Computed values

## polar orthorhombic (Pca21) ZrO2 with Bi on 6.25% of the cation sites and compensating vacancies on 1.56% of the O sites, fully relaxed, single Zr30Bi2O63 SQS
r2SCAN+rVV10 results
effective coordination of Bi atoms: 6.1
d_mean(Bi), bond length: 2.306 Å
effective coordination of Zr atoms: 6.6
d_mean(Zr), bond length: 2.145 Å
effective coordination of O atoms: 3.3
d_mean(O), bond length: 2.149 Å

## anatase TiO2 co-doped with 1 Bi and 1 Ta on Ti sites per 8 formula units, minimum-energy configuration among those examined, symmetry P1, at zero applied stress
r2SCAN+rVV10 results
remark: not checked against measurements
Bi-site ECoN: 5.6
max. Bi displacement from ideal site: 0.07 Å
average bond length at the Ta sites: 1.971 Å
d_min of Ta bonds: 1.933 Å
Ta-site ECoN: 5.9
max. Ta displacement from ideal site: 0.16 Å